First-principles data

3C-SiC (F-43m) with In on 1.56% of the Si sites (7.6×10²⁰ cm⁻³), periodic array of neutral dopants, at the undoped r2SCAN lattice, no spin-orbit coupling; r²SCAN (remark: not checked against measurements; its carriers are neither clearly free nor bound); magnetic moment per dopant 0.87 μB; magnetic moment on In 0.05 μB; magnetic moment on In's neighbors 0.22 μB
gaseous methylsilane (SiH3Me), Si atom (bonded to 3 H and C), isolated molecule; r2SCAN on r2SCAN+rVV10 geometries; Bader charge of Si (ground state) 2.65 e; Bader charge of Si (with the core hole, counting its charge) 1.74 e
the first intermediate in the aqueous cleavage of the Si-N bond of Si(NH2)3-N(SiH3)2 (a cluster model of silicon nitride) by water (helped by H2PO4⁻), 3 further explicit waters, etchant at 1 mol/L, associative path; at this point: adduct; ωB97M-V/SMD//B3LYP-D4; Si-N Wiberg bond order (bond to the leaving group) 0.67; intrinsic atomic orbital charge on the central Si 1.70 e; intrinsic atomic orbital charge on the leaving N -1.33 e; Si-O Wiberg bond order (new bond) 0.45
a free-standing (111) film of 4 cation layers cut from non-polar orthorhombic (Pbcn) ZrO2, indexed on a 5.0 × 5.6 × 5.2 Å cell, bare; LDA on r2SCAN+rVV10 geometries (remark: not checked against measurements; the Pbcn crystal isn't quite a minimum; it may have no barrier to the lower form; only metastable); surface energy (mean of both faces) 1.46 J/m²; energy relative to the bulk monoclinic (P21/c) phase 745.5 meV per cation; magnitude of the difference between its faces' vacuum levels 0.00 eV